DFT results

- In3GaP3As (Pmm2), -2.4% biaxial strain in the (001) plane: HSE06@PBE calculated band gap 1.19 eV
- GeYSbSe4, two-dimensional crystal: rev-vdW-DF2 calculated band gap 1.27 eV